Calculated properties

With r²SCAN+rVV10, we obtain for V replacing Se in isolated single-layer 2H-WSe2 a favoured charge state q for EF in the middle of the gap of 0.00 e. Calculations on Se on S's site in free-standing monolayer 1T-PtS2 with r²SCAN+rVV10 yield a favoured charge state q for EF in the middle of the gap of 0.00 e. Calculations on Ga on In's site in free-standing monolayer InSe with hybrid DFT (HSE06) yield a favoured charge state q for EF in the middle of the gap of 0.00 e and a q of the only stable charge state of 0.00 e. With r²SCAN+rVV10, we obtain for free-standing 2H-WS2 monolayer with S at the W site a favoured charge state q for EF in the middle of the gap of 0.00 e. With r²SCAN+rVV10, we obtain for free-standing single layer of 2H-MoTe2 with one Mo atom removed a favoured charge state q for EF in the middle of the gap of 0.00 e. Calculations on an adatom of O on free-standing monolayer MoS2 (2H) under 2% biaxial compression with dielectric-dependent range-separated hybrid r²SCAN yield a favoured charge state q for EF in the middle of the gap of 0.00 e, a highest accessible stable charge state q of 0.00 e and a q_min (stable charge states) of -1 e. Calculations on As on Sn's site in free-standing monolayer 1T-SnS2 with rev-vdW-DF2 yield a favoured charge state q for EF in the middle of the gap of 0.00 e. With dielectric-dependent range-separated hybrid r²SCAN, we obtain for N-site Cu substitutional in a freestanding hexagonal BN sheet a favoured charge state q for EF in the middle of the gap of 0.00 e, a highest accessible stable charge state q of 2 e and a q_min (stable charge states) of -1 e. Calculations on free-standing 2H-MoSe2 monolayer with Ti at the Mo site with rev-vdW-DF2 yield a favoured charge state q for EF in the middle of the gap of -1 e. With rev-vdW-DF2, we obtain for P on Se's site in free-standing monolayer 1T-PtSe2 a favoured charge state q for EF in the middle of the gap of 0.00 e. With dielectric-dependent range-separated hybrid r²SCAN, we obtain for a vacancy of S beside a vacancy of S across the layer in free-standing monolayer 1T-ZrS2 (remark: a further charge may be stable) a favoured charge state q for EF in the middle of the gap of 2 e, a highest accessible stable charge state q of 2 e and a q_min (stable charge states) of 0.00 e. With r²SCAN+rVV10, we obtain for O2 on Se's site in free-standing monolayer PdSe2 (pentagonal) a favoured charge state q for EF in the middle of the gap of 0.00 e. Calculations on Sb substituting for Ga in free-standing monolayer GaSe with r²SCAN+rVV10 yield a favoured charge state q for EF in the middle of the gap of 0.00 e. Calculations on O on Se's site in free-standing monolayer WSSe (Janus 2H) with r²SCAN+rVV10 yield a favoured charge state q for EF in the middle of the gap of 0.00 e. With rev-vdW-DF2, we obtain for CH occupying one S site in an unsupported 1T-phase HfS2 monolayer a favoured charge state q for EF in the middle of the gap of -1 e. With hybrid DFT (HSE06), we obtain for molybdenum substituting for selenium in a free-standing 2H Janus MoSSe single layer a favoured charge state q for EF in the middle of the gap of 0.00 e, a highest accessible stable charge state q of 1 e and a q_min (stable charge states) of -1 e.